First-principles data

Within r2SCAN with HSE06 band edges, Tm on Sr's site in alpha-SrSiO3 (space group C2/c) (site 8f at 0.09 0.24 0.5, in the growth that favours it most) (remark: further charges may be stable) is found to have an energy of formation for net charge +1 with the electron chemical potential at the VBM of -3.52 eV and an energy of formation for net charge -1 with the electron chemical potential at the VBM of 8.52 eV.
A (001)-oriented surface of hafnium vanadium silicide HfVSi (space group P4/nmm, No. 129) (terminated by Hf over Si) was studied in r²SCAN, where its mean tensile surface stress (τ11 + τ22)/2 equals -1.2 N/m.
Within r²SCAN, α-B2Mo(0001) (space group P6/mmm, No. 191) (terminated by half a layer of Mo over 2 B) is found to have a surface energy of 2.1 J/m2.
Within r2SCAN+rVV10 with HSE06 band edges, a Cd-on-Te antisite defect (Cd_{Te}) in ordered Mg0.5Cd0.5Te (space group Pmc2_1, No. 26) (Wyckoff position 2a (0, 0.16, 0.63)) is found to have an E(2+/+) - E_VBM of 1.12 eV, an E_CBM - E(2+/+) of 1.29 eV, an E(+/0) - E_VBM of 1.26 eV, an E_CBM - E(+/0) of 1.15 eV, an E(0/−) - E_VBM of 2.00 eV and an E_CBM - E(0/−) of 0.41 eV.
A Ga monovacancy (V_{Ga}) in sodium gallium oxide Na8Ga2O7 (space group P2_1/c, No. 14) (Wyckoff site 4e at 0.19, 0.72, 0.15, growth conditions giving the lowest defect formation energy) was studied in r2SCAN with HSE06 band edges (remark: further charges may be stable), where its energy of formation for net charge -3 with the electron chemical potential at the VBM equals 10.51 eV.
Within r²SCAN, the (111) surface of cubic BaF2 (space group Fm-3m) (ending in F over Ba, from the bulk band edges) is found to have an E_vac − E_VBM of 7.9 eV.
Ba2ClP7(010) (space group P2_1/m, No. 11) (terminated by half a layer of P over P, Ba2P3Cl, P, 2 P and P) was studied in r2SCAN+rVV10, where its vertical relaxation of surface phosphorus (negative towards the centre of the slab) equals 0.11 Å.
A (010)-oriented surface of barium zinc oxide BaZn2O3 (space group Immm, No. 71) (terminated by BaZn2O3 over BaZn2O3) was studied in r²SCAN, where its vertical relaxation of surface barium (negative towards the centre of the slab) equals -0.09 Å and its vertical relaxation of surface zinc (negative towards the centre of the slab) equals -0.05 Å.
intermetallic MgPd4Cu3(100) (space group P4/mmm, No. 123) (terminated by MgPd2Cu over Pd2Cu2 and, on the other side, terminated by Pd2Cu2 over MgPd2Cu) was studied in r²SCAN, where its average surface formation energy equals 1.52 J/m2 and its average tensile surface stress (τ11 + τ22)/2 equals 1.7 N/m.
A Ga-on-Zn antisite defect (Ga_{Zn}) in GaN4PZn2 (space group I-4, No. 82) (Wyckoff position 2a at (0, 0, 0), chemical potentials set by the host's decomposition phases) was studied in r2SCAN with HSE06 band edges, where its formation energy with the Fermi level at midgap equals 0.01 eV.
chalcopyrite AgAlTe2(101) (terminated by Ag over Te, from the bulk band edges) was studied in r2SCAN+rVV10, where its electron affinity (EA) equals 3.6 eV.
A (10-1)-oriented surface of strontium yttrium osmium oxide Sr2YOsO6 (space group P2_1/c, No. 14) (terminated by O over O and O, from the bulk band edges) was studied in HSE06, where its electron affinity (EA) equals 3.1 eV.
Within HSE06, a Fe-on-Ti substitution (Fe_{Ti}) in tetragonal O3SrTi (space group I4/mcm, No. 140) (remark: sensitive to the host's soft mode; the perfect host can distort, which the reference lacks) is found to have a total magnetic moment in charge state +1 of 3 Bohr magnetons, a total magnetic moment in charge state -1 of 5 Bohr magnetons and a total magnetic moment in charge state -2 of 4 Bohr magnetons.
Within r²SCAN, a (001)-oriented surface of strontium niobium oxide Sr3Nb2O7 (space group I4/mmm, No. 139) (terminated by O over Sr) is found to have a surface energy of 0.9 J/m2.
Within r²SCAN, Ni and Se on each other's sites in rhombohedral Ni3Se2 (space group R32) (charge: 0) is found to have a formation energy of a close antisite pair of 5.42 eV.
Within r²SCAN, the C–C complex (C_{O}–C_{Al}) in corundum (Al2O3) (remark: the host may rearrange around C_Al–C_O(+7); C_Al–C_O(+7) may not be converged; C_O(+6) may not be converged; a level of C_Al–C_O may be missing) is found to have an association energy for (C_{Al}–C_{O})^{7+} formed from C_{Al}^{+} + C_{O}^{6+} (energy released on pairing) of 0.65 eV.